Simulation summary

1. WP₂ [Cmc2₁], substitutional copper on the tungsten site, 1 in 12: r²SCAN substitution energy E_sub 2.59 eV
2. Zn8S5Se2Te [P3m1], neutral Te-on-Zn antisite (site 5 of 8), 48-atom cell: TASK total spin moment ms of the cell 0.003 μ_B, largest atomic spin magnetic moment 0.000 μ_B